Simulation summary

According to G0W0@r²SCAN, C18H14O2N4 (C2/c) has a computed excess of the least direct gap over the band gap by G0W0, before the exciton of 0.01 eV. According to G0W0@r²SCAN, NaBa2Al2H11 (I4/mmm) has a computed excess of the least direct gap over the band gap by G0W0, before the exciton of 0.00 eV.